Computed values

PBEsol ΔSCF on HSE06 geometries run on SiO2 on the polar faces of 4H-SiC, C atom (bonded to 4 Si at 1.79 to 1.86 Å; 2.5 Å from the defect's centre; 1.6 Å into the 4H-SiC from the interface at the Si face (0001) of 4H-SiC) at a C dangling bond (backed by three Si, a C adatom over a second-layer C) with N in place of the C (charge -1; spin moment 1 μB; 0.3 Å into the amorphous SiO2 from the interface at the Si face (0001) of 4H-SiC) in a stack (remark: atoms' shifts narrowly missed their lab check; one small model of the interface; the mean of any spin-split line; its carriers may lie in a trap of the stack's own; atoms move off their sites) finished: E_B(C 1s) − ⟨E_B⟩(C 1s inside defect-free 4H-SiC) = -1.16 eV
ωB97M-V//ωB97X-D3(BJ) run on the gas-phase ligand exchange HfH2Cl2 + BH3 → HfH3Cl + BH2Cl (remark: not checked against measurements) finished: heat of reaction ΔH at 298 K = 117.8 kJ/mol, reaction Gibbs free energy (T = 100 °C, p = 1 bar) = 114.0 kJ/mol, reaction Gibbs free energy (T = 200 °C, p = 1 bar) = 112.9 kJ/mol, reaction Gibbs free energy (T = 300 °C, p = 1 bar) = 111.7 kJ/mol, reaction Gibbs free energy (T = 400 °C, p = 1 bar) = 110.4 kJ/mol
harmonic transition-state theory on optB88-vdW//rev-vdW-DF2 run on elementary step SiH4* + I* → SiH3* + HI* on hexagonal MoSi2(10-11) with Si termination (remark: the same calculation in rev-vdW-DF2 missed its lab check on barriers; the surface itself rearranges; only an estimate, as no saddle converged) finished: log10 of the forward reaction rate per site in s⁻¹ at unit coverages and 200 °C = -4.5, log10 of the forward reaction rate per site in s⁻¹ at unit coverages and 300 °C = -1.8, log10 of the forward reaction rate per site in s⁻¹ at unit coverages and 400 °C = 0.1, log10 of the reverse rate constant in s⁻¹ at 300 °C, per site at unit coverages = 5.9
r²SCAN run on amorphous In-Ga-Zn-O (In:Ga:Zn = 2:1:1), Ga atom (bonded to 4 O; 2.68 Å from the defect) at interstitial H (charge +1; as a hydroxyl; nearest metals Zn at 2.5 Å, In at 2.5 Å, Ga at 2.7 Å, In at 2.7 Å and In at 2.9 Å) (remark: not checked against measurements; a learned potential made the glass; includes a lasting rearrangement of the glass; without the cell's charged background, about 0.2 eV higher per unit of positive charge; with the core hole its sign may differ) finished: initial-state Ga 1s core-level binding energy shift relative to the Ga average in the defect-free film = -0.12 eV, initial-state Ga 1s core-level shift (CLS) from the same atom's binding energy in the pristine structure = 0.15 eV
HSE run on zinc-blende ZnS in F-43m, cubic, V_Zn center, μ_tot(q = 0) = 0 μB, μ_tot(q = -1) = 1 μB (remark: one charge is never the lowest (negative U); from an extrapolated curve; such values missed their lab check) finished: Franck–Condon shift d_FC in charge state 0, from the geometry of charge state -1 = 1.51 eV
r2SCAN molecular dynamics run on HBr/Ge(100) at a coverage of 0.8 HBr per nm² (starting from the clean p(2×2) buckled-dimer surface), recoil ejection of GeBr from the surface, GeBr group with 3 Ge–Ge bonds to the solid and its Ge at 2.23 Å below the outermost atom, launched as a whole with 7.327 eV along the outward normal, 1.28 nm² surface cell, T = 0 K, single trajectory finished: pull-back force on GeBr at 181.19 fs = 0.49 eV/Å, pull-back force on GeBr at 225.19 fs = 0.43 eV/Å, pull-back force on GeBr at 275.79 fs = 0.24 eV/Å
r²SCAN run on rhombohedral InGaZnO4 (R3m) with Lu substituting for 11.1% of the Ga (1.4×10²¹ dopants per cm³), gallium and zinc occupying different crystal layers, neutral dopant superlattice, r2SCAN cell parameters of the undoped host, SOC excluded (remark: the same calculation in HSE06 missed its lab check) finished: computed change in E_g with doping (host-like valence edge to host-like conduction edge) = 0.103 eV
optB86b-vdW on r2SCAN geometries run on ruthenium monosilicide in Pm-3m, cubic, vacancy-mediated Li diffusion, substitutional on the Ru site, paired with a Ru vacancy, chemical potentials limited by the elemental phases or spontaneous vacancy formation, competing compounds neglected (remark: the same calculation in r2SCAN missed its lab check; an upper bound; sensitive to the numerical settings; diffusion in real samples may be far faster) finished: diffusion activation energy at the equilibrium vacancy concentration under Ru-rich conditions = 4.81 eV, diffusion activation energy at the equilibrium vacancy concentration under Si-rich conditions = 4.21 eV
r2SCAN on HSE06 geometries run on diamond (carbon), B_C–S_C complex, charge 0, spin 1/2, about Cs symmetry, nucleus: C with 4 C at 1.53 to 1.56 Å, 2.98 Å from the atom with the most spin, mean of 2 alike finished: Voronoi atomic spin population ρ = 0.008 electrons
HSE06 ΔSCF on r2SCAN+rVV10 geometries run on amorphous SiO2 with 2.1 OSiMe3 and 2.1 OH per nm², O atom (in O2; bonded to O, and to C of the surface) of reacted O2 (turned into CH3O2 (with CH3 from the slab, on Si)), coverage 0.69 per nm² (remark: not checked against measurements; one small patch, and a learned potential made the glass; the surface is metastable, as it has a lower form; other products may be lower; less sure, as electrons probably drifted into a level that the hole pulls down) finished: O 1s core-level shift with respect to O bound to 2 H atoms in gaseous H2O = -1.27 eV
LAK on r2SCAN geometries run on amorphous Ga-Zn oxide (Ga:Zn = 2:1), O atom (neighbours Ga at 1.80 Å (which has 3 O), Zn at 1.98 Å (5 O), Zn at 1.98 Å (5 O); 2.04 Å from the defect) at an O vacancy with one H 3.6 Å away (charge 0; as H on metal; the missing O was bonded to 2 Ga and 1 Zn; the metals nearest to the vacant site are Ga at 1.6 Å, Ga at 1.8 Å, Zn at 2.1 Å, Ga at 3.2 Å and Ga at 3.3 Å) (remark: a learned potential made the glass; this form is never the stable one in HSE06) finished: site-projected s spin magnetisation (PAW sphere) = 0.003 electrons, p contribution to the atom's net spin in its projector augmented-wave (PAW) sphere = 0.069 electrons
r2SCAN-D4/SMD//B3LYP-D4 run on aqueous Si-C bond breaking with water as the reactant (Si(OH)3-CH2SiH3 cluster for SiC or SiCO), 6 further explicit waters, in pure water, a second alternative to the lowest path found, direct path with no adduct (remark: this method missed its lab check) finished: maximum Gibbs energy rise from the reactants or any minimum to a later transition state at 25 °C = 169.3 kJ/mol
harmonic transition-state theory on r2SCAN+rVV10//rev-vdW-DF2 run on elementary step Rh(acac)(CO)* → Rh(acac)* + CO* on a Rh(100) slab, acac: acetylacetonate (remark: the same calculation in rev-vdW-DF2 missed its lab check on barriers) finished: log10 of the forward rate constant in s⁻¹ at 200 °C = 8.2, log10 of the forward rate constant in s⁻¹ at 300 °C = 9.1, log10 of the forward rate constant in s⁻¹ at 400 °C = 9.6, log10 of the reverse rate constant in s⁻¹ at 300 °C, per site at unit coverages = 9.9
HSE run on O interstitial near the interface of SiO2 and Si0.75Ge0.25(110) strained to Si, 0.3 Å inside the Si0.75Ge0.25 from interface no. 1, bonded to 2 Si for the 0 charge state, to 2 Si for the -2 charge state (remark: one site in one model; one charge is only metastable; its rebonding leaves an atom further out short of a bond; this method missed its lab check) finished: ε(0/-1) − E_VBM, Si0.75Ge0.25 = 3.96 eV, energy from the 0/-1 defect transition level up to the Si0.75Ge0.25 CBM = -3.06 eV, (0/-1) charge transition level above the VBM of amorphous SiO2 = 7.77 eV, thermodynamic transition level (0/-1), energy below the conduction band minimum of amorphous SiO2 = -0.29 eV, ε(-1/-2) − E_VBM, Si0.75Ge0.25 = 0.92 eV, energy from the -1/-2 defect transition level up to the Si0.75Ge0.25 CBM = -0.02 eV
RPBE run on H diffusion in bulk hcp Ti (remark: the same calculation in r2SCAN missed its lab check) finished: E_a (diffusion, incl. any defect formation) = 0.47 eV
HSE06 on r2SCAN geometries run on CdTe (F-43m) with Cl on 3.12% of the Te sites (4.5×10²⁰ cm⁻³), periodic array of neutral dopants, at the undoped r2SCAN+rVV10 lattice, no spin-orbit coupling (remark: this method missed its lab check; the Fermi level is uncertain; the sampled k-points may miss some valleys) finished: Fermi level relative to the valence band maximum = 2.421 eV, absorption-edge blueshift = 0.985 eV
r2SCAN on HSE06 geometries run on HfZrO4 in Pc, Rh on Hf's site, polar orthorhombic phase, Hf and Zr in alternate (001) planes, charge 0, spin 1/2, about C1 symmetry, nucleus: O with 1 Hf at 2.02 Å and 2 Zr at 2.02 to 2.13 Å, 2.81 Å from the atom with the most spin finished: Voronoi atomic spin population ρ = 0.017 electrons
PBE0-D3(BJ)//ωB97X-D3(BJ) run on reactant-complex minimum on the gas-phase potential energy surface for the protolysis Al(C2H5)3 + CH3C(O)OH → Al(CH3C(O)O)(C2H5)2 + C2H6, spin multiplicity 1 (remark: not checked against measurements) finished: enthalpy minus the summed enthalpies of the isolated reactants, all at 298 K = -92.5 kJ/mol
r2SCAN+rVV10 run on amorphous InGaZnO4 with an OH coverage of 6.9 nm⁻², etch step *In + *OH + HCl(g) + H2O(g) → *In-Cl + H2O(g) + H2O(g) (HCl turning OH into H2O, with H2O as the proton's relay, with its Cl going to In), periodic surface cell, 1.16 nm² in area (remark: not checked against measurements; a higher saddle may lie on the way; no saddle was found; one patch of a glass that a learned potential made; the barrier from the intact adsorbed state is unknown; the saddle covers only a later part of the step; the surface is metastable, as it has a lower form) finished: activation energy from the initial state = 0.00 eV
LAK on r2SCAN geometries run on amorphous In-Ga-Zn-O (In:Ga:Zn = 2:1:2), O atom (bonded to 2 In and 1 Zn; to 2 In, 1 Ga and 1 Zn without the defect; 3.10 Å from the defect) at interstitial H (charge +1; as a hydroxyl; nearest metals Zn at 2.5 Å, In at 2.7 Å, Zn at 2.7 Å, In at 2.8 Å and In at 3.5 Å) (remark: such values missed their lab check; a learned potential made the glass; includes a lasting rearrangement of the glass; the sign means little, as η is near 1) finished: C_Q(¹⁷O) = -3.24 MHz
rev-vdW-DF2 run on tantalum adatom on Si-terminated TaSi2(10-12) bearing 15.7 preadsorbed Si atoms per square nanometre, slab area 1.53 × 10⁻¹⁴ cm² per cell (remark: the surface itself rearranges; the layer rearranges into a lower form than its reference; an adsorbed state may be short-lived; the layer is metastable) finished: adsorbate net charge from Bader charge analysis = 0.75 e, Δφ on adsorption = 0.05 eV, highest harmonic vibrational frequency of the adsorbate = 193 cm^-1
LAK on r2SCAN geometries run on amorphous In-Ga-Zn-O (In:Ga:Zn = 2:1:3), O atom (bonded to 4 Zn at 1.96 to 2.03 Å), non-defective cell, melt-quench realization 4 (remark: such values missed their lab check; a learned potential made the glass) finished: C_Q(¹⁷O) = 3.40 MHz
G0W0@ωB97X-D3(BJ)//ωB97X-D3(BJ) run on gaseous NHBr, name: bromohydridonitrogen (remark: not checked against measurements) finished: binding energy of the occupied level numbered 1 from the HOMO, degenerate sets counted once = 10.5 eV, binding energy of the occupied level numbered 2 from the HOMO, degenerate sets counted once = 10.6 eV, binding energy of the occupied level numbered 3 from the HOMO, degenerate sets counted once = 10.9 eV, binding energy of the occupied level numbered 4 from the HOMO, degenerate sets counted once = 12.1 eV, binding energy of the occupied level numbered 5 from the HOMO, degenerate sets counted once = 13.1 eV, binding energy of the occupied level numbered 6 from the HOMO, degenerate sets counted once = 13.7 eV
r2SCAN+rVV10//rev-vdW-DF2 run on the reaction Al(CH3)3* → Al(CH3)2* + CH3* on Al-terminated RuAl(100) precovered with 6.5 CH3 per nm², 1.07 nm² cell (remark: this method puts whole depositions too far uphill; the layer rearranges into a higher form than its reference, and a lower one may exist; an adsorbed state may be short-lived) finished: energy change of the surface reaction, each species adsorbed on its own = 0.51 eV